Computed values

According to r2SCAN+DMFT at 600 K with a fixed double counting, paramagnetic, with an assumed rate for phonons, Mn₅Fe₂H₁₃ (No. 146) (double counting: fixed, bands: r2scan, kelvin: 600) has an electrical resistivity at 600 K from dynamical mean-field theory of 840 μΩ-cm and a paramagnetic DMFT Seebeck coefficient at 600 K of -109 uV/K.
According to r2SCAN+DMFT at 600 K, paramagnetic, with an assumed rate for phonons, 6H-BaRuO3 (P63/mmc) has an electrical resistivity at 600 K from dynamical mean-field theory of 281 μΩ-cm and a DFT+DMFT thermopower S(600 K) of 22 uV/K.
According to r2SCAN+DMFT at 600 K with a fixed double counting, paramagnetic, with an assumed rate for phonons, MnNi2Al3 (Cmmm) (remark: with mostly assumed scattering) has an electrical resistivity at 600 K from dynamical mean-field theory of 64 μΩ-cm.
At the r2SCAN+DMFT at 600 K with a fixed double counting, paramagnetic, with an assumed rate for phonons level, VAg₄Au₄ (No. 139) (double counting: fixed, bands: r2scan, kelvin: 600) shows an electrical resistivity at 600 K from dynamical mean-field theory of 73 μΩ-cm and a DFT+DMFT thermopower S(600 K) of -15 uV/K.
According to r2SCAN+DMFT at 600 K with a fixed double counting, paramagnetic, with an assumed rate for phonons, Fe2VGe (Fm-3m) (double counting: fixed, bands: r2scan, kelvin: 600) has an electrical resistivity at 600 K from dynamical mean-field theory of 202 μΩ-cm.
According to r2SCAN+DMFT at 600 K with a fixed double counting, paramagnetic, with an assumed rate for phonons, Cr₃Al₂Ge₄ (No. 5) (double counting: fixed, bands: r2scan, kelvin: 600) has an electrical resistivity at 600 K from dynamical mean-field theory of 235 μΩ-cm.
At the r2SCAN+DMFT at 600 K with a fixed double counting, paramagnetic, with an assumed rate for phonons level, Mn₂Co₄AlSi (No. 166) (double counting: fixed, bands: r2scan, kelvin: 600) shows an electrical resistivity at 600 K from dynamical mean-field theory of 195 μΩ-cm and a paramagnetic DMFT Seebeck coefficient at 600 K of -4 uV/K.
According to r2SCAN+DMFT at 600 K with a fixed double counting, paramagnetic, with an assumed rate for phonons, Fe₄Al₃Ge (No. 123) (remark: with mostly assumed scattering) has an electrical resistivity at 600 K from dynamical mean-field theory of 34 μΩ-cm.
According to r2SCAN+DMFT at 600 K with a fixed double counting, paramagnetic, with an assumed rate for phonons, Co₈Ni (No. 139) (double counting: fixed, bands: r2scan, kelvin: 600) has an electrical resistivity at 600 K from dynamical mean-field theory of 25 μΩ-cm.
According to r2SCAN+DMFT at 600 K with a fixed double counting, paramagnetic, with an assumed rate for phonons, Fe₂MnSi (No. 225) has an electrical resistivity at 600 K from dynamical mean-field theory of 193 μΩ-cm and a paramagnetic DMFT Seebeck coefficient at 600 K of -30 uV/K.
According to r2SCAN+DMFT at 600 K, paramagnetic, with an assumed rate for phonons, NiIrO₄ (No. 65) (remark: with mostly assumed scattering) has an electrical resistivity at 600 K from dynamical mean-field theory of 218 μΩ-cm.
At the r2SCAN+DMFT at 600 K with a fixed double counting, paramagnetic, with an assumed rate for phonons level, Heusler Co2HfSn (Fm-3m) (double counting: fixed, bands: r2scan, kelvin: 600) shows an electrical resistivity at 600 K from dynamical mean-field theory of 143 μΩ-cm.
According to r2SCAN+DMFT at 600 K with a fixed double counting, paramagnetic, with an assumed rate for phonons, Co₇As (No. 187) (double counting: fixed, bands: r2scan, kelvin: 600) has an electrical resistivity at 600 K from dynamical mean-field theory of 59 μΩ-cm and a DFT+DMFT thermopower S(600 K) of -1 uV/K.
According to r2SCAN+DMFT at 600 K with a fixed double counting, paramagnetic, with an assumed rate for phonons, MnIr₄Ga₆Ge₂ (No. 98) (double counting: fixed, bands: r2scan, kelvin: 600) has an electrical resistivity at 600 K from dynamical mean-field theory of 348 μΩ-cm.
According to r2SCAN+DMFT at 600 K with a fixed double counting, paramagnetic, with an assumed rate for phonons, Fe2GeN3 (Cmc21) (double counting: fixed, bands: r2scan, kelvin: 600) has an electrical resistivity at 600 K from dynamical mean-field theory of 210 μΩ-cm.
According to r2SCAN+DMFT at 600 K with a fixed double counting, paramagnetic, with an assumed rate for phonons, Ba-122 (BaFe₂As₂) (No. 139) has an electrical resistivity at 600 K from dynamical mean-field theory of 288 μΩ-cm.
At the r2SCAN+DMFT at 600 K with a fixed double counting, paramagnetic, with an assumed rate for phonons level, LiMn₃Ge₂Te₆ (No. 166) (double counting: fixed, bands: r2scan, kelvin: 600) shows an electrical resistivity at 600 K from dynamical mean-field theory of 352 μΩ-cm and a DFT+DMFT thermopower S(600 K) of 39 uV/K.
According to r2SCAN+DMFT at 600 K, paramagnetic, with an assumed rate for phonons, Mg₂NiIrO₆ (No. 14) (remark: with mostly assumed scattering) has an electrical resistivity at 600 K from dynamical mean-field theory of 204 μΩ-cm.
At the r2SCAN+DMFT at 600 K, paramagnetic, with an assumed rate for phonons level, Mg₂IrTcO₆ (No. 14) (double counting: following, bands: r2scan, kelvin: 600) shows an electrical resistivity at 600 K from dynamical mean-field theory of 319 μΩ-cm and a DFT+DMFT thermopower S(600 K) of 32 uV/K.
According to r2SCAN+DMFT at 600 K with a fixed double counting, paramagnetic, with an assumed rate for phonons, Co₇ZnB₄ (No. 38) (remark: with mostly assumed scattering) has an electrical resistivity at 600 K from dynamical mean-field theory of 83 μΩ-cm.
According to r2SCAN+DMFT at 600 K with a fixed double counting, paramagnetic, with an assumed rate for phonons, LaFeC₂ (No. 38) (double counting: fixed, bands: r2scan, kelvin: 600) (remark: with mostly assumed scattering) has an electrical resistivity at 600 K from dynamical mean-field theory of 100 μΩ-cm and a paramagnetic DMFT Seebeck coefficient at 600 K of 0.0 uV/K.
According to r2SCAN+DMFT at 600 K with a fixed double counting, paramagnetic, with an assumed rate for phonons, Fe₅Te₄ (No. 99) (double counting: fixed, bands: r2scan, kelvin: 600) has an electrical resistivity at 600 K from dynamical mean-field theory of 340 μΩ-cm and a paramagnetic DMFT Seebeck coefficient at 600 K of -16 uV/K.
At the r2SCAN+DMFT at 600 K with a fixed double counting, paramagnetic, with an assumed rate for phonons level, YCoGe (No. 129) (double counting: fixed, bands: r2scan, kelvin: 600) (remark: with mostly assumed scattering) shows an electrical resistivity at 600 K from dynamical mean-field theory of 107 μΩ-cm.
According to r2SCAN+DMFT at 600 K with a fixed double counting, paramagnetic, with an assumed rate for phonons, MnFeGe₂ (No. 4) (double counting: fixed, bands: r2scan, kelvin: 600) has an electrical resistivity at 600 K from dynamical mean-field theory of 238 μΩ-cm.
According to r2SCAN+DMFT at 600 K with a fixed double counting, paramagnetic, with an assumed rate for phonons, Co₂TaSn (No. 225) (double counting: fixed, bands: r2scan, kelvin: 600) (remark: with mostly assumed scattering) has an electrical resistivity at 600 K from dynamical mean-field theory of 103 μΩ-cm.
At the r2SCAN+DMFT at 600 K with a fixed double counting, paramagnetic, with an assumed rate for phonons level, LaCoGe (P-62m) (double counting: fixed, bands: r2scan, kelvin: 600) shows an electrical resistivity at 600 K from dynamical mean-field theory of 336 μΩ-cm and a DFT+DMFT thermopower S(600 K) of 0.0 uV/K.
At the r2SCAN+DMFT at 600 K with a fixed double counting, paramagnetic, with an assumed rate for phonons level, Ca₄Mn₄Sn₃Sb (No. 99) (double counting: fixed, bands: r2scan, kelvin: 600) shows an electrical resistivity at 600 K from dynamical mean-field theory of 1036 μΩ-cm and a paramagnetic DMFT Seebeck coefficient at 600 K of -55 uV/K.
At the r2SCAN+DMFT at 600 K with a fixed double counting, paramagnetic, with an assumed rate for phonons level, CoNi₈ (No. 139) (double counting: fixed, bands: r2scan, kelvin: 600) shows an electrical resistivity at 600 K from dynamical mean-field theory of 32 μΩ-cm.
According to r2SCAN+DMFT at 600 K with a fixed double counting, paramagnetic, with an assumed rate for phonons, Dy₂Mn₂BeB₇ (No. 26) (double counting: fixed, bands: r2scan, kelvin: 600) has an electrical resistivity at 600 K from dynamical mean-field theory of 314 μΩ-cm.
According to r2SCAN+DMFT at 600 K with a fixed double counting, paramagnetic, with an assumed rate for phonons, ZrMnCo₂As₂ (No. 122) (double counting: fixed, bands: r2scan, kelvin: 600) has an electrical resistivity at 600 K from dynamical mean-field theory of 480 μΩ-cm and a paramagnetic DMFT Seebeck coefficient at 600 K of -37 uV/K.
At the r2SCAN+DMFT at 600 K with a fixed double counting, paramagnetic, with an assumed rate for phonons level, Cu2Sb-type MnAlGe (P4/nmm) (double counting: fixed, bands: r2scan, kelvin: 600) shows an electrical resistivity at 600 K from dynamical mean-field theory of 312 μΩ-cm and a paramagnetic DMFT Seebeck coefficient at 600 K of -11 uV/K.
At the r2SCAN+DMFT at 600 K with a fixed double counting, paramagnetic, with an assumed rate for phonons level, Ni₄Pd₅ (No. 139) (double counting: fixed, bands: r2scan, kelvin: 600) (remark: with mostly assumed scattering) shows an electrical resistivity at 600 K from dynamical mean-field theory of 27 μΩ-cm.